Calculated properties

crystal  system  functional  remark  singlet–triplet electronic energy gap (E$_{S}$ − E$_{T}$) [eV]
gaseous Ti(OtBu)⁺  triplet, rearranged, cation of: (tert-butoxo)titanium  ωB97M-V//ωB97X-D3(BJ)  the singlet is spin-contaminated, so the true gap is probably about twice this  0.33
gaseous WClBr4⁻  triplet, anion of: tetrabromochlorotungsten  B2GP-PLYP-D3(BJ)//ωB97X-D3(BJ)  the singlet is spin-contaminated, so the true gap is probably about twice this  0.33
gaseous TiEt⁺  triplet, rearranged, cation of: ethyltitanium  PBE0-D3(BJ)//ωB97X-D3(BJ)  the singlet is spin-contaminated, so the true gap is probably about twice this  0.44
gaseous TiCl2(NEtMe)⁻  triplet, anion of: dichloro(ethylmethylamido)titanium  B2GP-PLYP-D3(BJ)//ωB97X-D3(BJ)  the singlet is spin-contaminated, so the true gap may differ much  0.29